Calculated properties

mBEEF gives Ga2Se3S2 (space group Cm) a mean electron mass of 0.27 m_e.

r²SCAN gives CoPd3 (space group P63/mmc) a density of 11.08 g/cm³, a mean distance to the nearest neighbour of 2.677 Å, a lattice constant a of 5.417 Å, a lattice constant c of 4.459 Å and a mean distance from the Co site to its 12 nearest neighbours of 2.709 Å.

N12-SX predicts that ZrHf3Se3Te5 (space group P3m1) has a density of states within about 0.4 eV of the Fermi level of 0.132 states/eV per atom.

HSEsol predicts that Y4SnPTe2 (space group Cmmm) (P2/m order with 62% unlike pairs) has a computed band gap of 0.00 eV.